formula; space group; measured; functional; result
tetragonal SmNi2B2C; I4/mmm; -; r2SCAN; "crystallographic density Dx 7.56 g/cm3; energy relative to the most stable decomposition products -37 meV atom⁻¹; electronic density of states at the Fermi level N(EF) 0.41 per eV per atom"
tetragonal Cd2ZnBe7Te10; P-4m2; -; r2SCAN+rVV10; "crystallographic density Dx 5.38 g/cm3; energy relative to the most stable decomposition products 37 meV atom⁻¹; cohesive energy of the solid 3.27 eV per atom"
rhombohedral TiTa3; R3m; -; r2SCAN; "crystallographic density Dx 13.77 g/cm3; energy relative to the most stable decomposition products 42 meV atom⁻¹; cohesive energy of the solid 7.10 eV per atom; electronic density of states at the Fermi level N(EF) 1.25 per eV per atom"
orthorhombic MgRhB4; Cmmm; -; LDA; "crystallographic density Dx 5.20 g/cm3; energy relative to the most stable decomposition products 63 meV atom⁻¹; electronic density of states at the Fermi level N(EF) 0.16 per eV per atom"
NaN3; C2/m; NaN3 (F5_1, trigonal, R-3m): density 1.846 g/cm³; r2SCAN+rVV10; "crystallographic density Dx 2.00 g/cm3; energy relative to the most stable decomposition products -17 meV atom⁻¹; cohesive energy of the solid 4.05 eV per atom"
cubic Ti2RuRh; Fm-3m; -; PBEsol; "crystallographic density Dx 8.72 g/cm3; energy relative to the most stable decomposition products 18 meV atom⁻¹; electronic density of states at the Fermi level N(EF) 0.85 per eV per atom"
tetragonal CdIn2GeN4; I-4; -; r2SCAN+rVV10; "crystallographic density Dx 6.88 g/cm3; energy relative to the most stable decomposition products 43 meV atom⁻¹; cohesive energy of the solid 3.85 eV per atom"
rhombohedral Ti6Be2C7; R-3m; -; r2SCAN; "crystallographic density Dx 4.55 g/cm3; energy relative to the most stable decomposition products 3 meV atom⁻¹; cohesive energy of the solid 6.76 eV per atom; electronic density of states at the Fermi level N(EF) 0.11 per eV per atom"
triclinic Ag2ZrV5Te8; P-1; -; r2SCAN; "crystallographic density Dx 6.50 g/cm3; energy relative to the most stable decomposition products 51 meV atom⁻¹; cohesive energy of the solid 3.88 eV per atom"
monoclinic SnMo2O8; P21/c; -; vdW-DF3-opt2; "crystallographic density Dx 5.41 g/cm3; energy relative to the most stable decomposition products 48 meV atom⁻¹"
monoclinic CuAsTeSe; P21/c; -; r2SCAN; "crystallographic density Dx 5.40 g/cm3; energy relative to the most stable decomposition products 7 meV atom⁻¹; cohesive energy of the solid 3.01 eV per atom"
tetragonal NiCu2Zn; P4/mmm; -; r2SCAN; "crystallographic density Dx 9.06 g/cm3; energy relative to the most stable decomposition products 6 meV atom⁻¹; cohesive energy of the solid 3.60 eV per atom; electronic density of states at the Fermi level N(EF) 0.25 per eV per atom"
orthorhombic FeRu3Si6; Pbcn; -; r2SCAN; "crystallographic density Dx 6.63 g/cm3; energy relative to the most stable decomposition products 29 meV atom⁻¹; cohesive energy of the solid 5.66 eV per atom"
trigonal Ta2V4O9; P3c1; -; r2SCAN+U; crystallographic density Dx 7.06 g/cm3
Er7In9O24; R-3; -; LDA; crystallographic density Dx 8.14 g/cm3
cubic Pb4Ta6O19; I23; -; r2SCAN; "crystallographic density Dx 8.61 g/cm3; energy relative to the most stable decomposition products 69 meV atom⁻¹; cohesive energy of the solid 6.48 eV per atom"
Ba2CuWO6; I4/mmm; -; r2SCAN+U; "crystallographic density Dx 7.61 g/cm3; energy relative to the most stable decomposition products 4 meV atom⁻¹"
trigonal SnSb2; P-3m1; -; r2SCAN+rVV10; "crystallographic density Dx 7.02 g/cm3; energy relative to the most stable decomposition products 44 meV atom⁻¹; cohesive energy of the solid 2.98 eV per atom; electronic density of states at the Fermi level N(EF) 0.50 per eV per atom"
monoclinic CdAl2SiN4; Pc; -; r2SCAN+rVV10; "crystallographic density Dx 4.69 g/cm3; energy relative to the most stable decomposition products 58 meV atom⁻¹; cohesive energy of the solid 5.28 eV per atom"
monoclinic HgTe6; C2; -; r2SCAN+rVV10; "crystallographic density Dx 6.88 g/cm3; energy relative to the most stable decomposition products 7 meV atom⁻¹; cohesive energy of the solid 2.27 eV per atom"
orthorhombic SiPN3; Pna21; -; r2SCAN; "crystallographic density Dx 2.99 g/cm3; energy relative to the most stable decomposition products 13 meV atom⁻¹; cohesive energy of the solid 5.28 eV per atom"
rhombohedral Sn7Sb2Te2; R-3m; -; PBEsol; "crystallographic density Dx 6.88 g/cm3; energy relative to the most stable decomposition products 23 meV atom⁻¹; electronic density of states at the Fermi level N(EF) 0.42 per eV per atom"
Bi2Mn2O7; I-42d; -; r2SCAN+U; crystallographic density Dx 8.03 g/cm3
SmY2Ta3O12; P2/c; -; r2SCAN; "crystallographic density Dx 7.87 g/cm3; energy relative to the most stable decomposition products 2 meV atom⁻¹"
tetragonal Ba4Zr3O10; I4/mmm; -; r2SCAN; "crystallographic density Dx 6.10 g/cm3; energy relative to the most stable decomposition products 0 meV atom⁻¹; cohesive energy of the solid 6.66 eV per atom"
trigonal Rh4AgIn5; P3m1; -; r2SCAN; "crystallographic density Dx 9.58 g/cm3; energy relative to the most stable decomposition products 103 meV atom⁻¹; cohesive energy of the solid 4.00 eV per atom; electronic density of states at the Fermi level N(EF) 0.45 per eV per atom"
orthorhombic Ca3LaSi4; Pmm2; -; r2SCAN; "crystallographic density Dx 3.19 g/cm3; energy relative to the most stable decomposition products 12 meV atom⁻¹; cohesive energy of the solid 4.27 eV per atom; electronic density of states at the Fermi level N(EF) 0.42 per eV per atom"
trigonal GdZr2Ni2RuSb3; P3m1; -; r2SCAN; "crystallographic density Dx 8.30 g/cm3; energy relative to the most stable decomposition products 13 meV atom⁻¹; cohesive energy of the solid 5.16 eV per atom"
Sc2ZrN2; P-3m1; -; r2SCAN+D4; "crystallographic density Dx 4.86 g/cm3; energy relative to the most stable decomposition products 70 meV atom⁻¹; electronic density of states at the Fermi level N(EF) 0.30 per eV per atom"
hexagonal WRu6Ir; P-6m2; -; r2SCAN; "crystallographic density Dx 14.74 g/cm3; energy relative to the most stable decomposition products 38 meV atom⁻¹; cohesive energy of the solid 6.69 eV per atom; electronic density of states at the Fermi level N(EF) 0.52 per eV per atom"
orthorhombic Rb5NiO4; Pbca; -; r2SCAN+U; "crystallographic density Dx 4.11 g/cm3; energy relative to the most stable decomposition products 40 meV atom⁻¹"
monoclinic Ni4Si3P; Pm; -; r2SCAN; "crystallographic density Dx 6.09 g/cm3; energy relative to the most stable decomposition products 24 meV atom⁻¹; cohesive energy of the solid 4.95 eV per atom; electronic density of states at the Fermi level N(EF) 0.35 per eV per atom"